r²SCAN+rVV10 predicts that As2GaIn2Sb in P3m1 (remark: doubtful: it includes the strain energy of another functional's geometry) has a ΔHf of -0.3 eV atom⁻¹.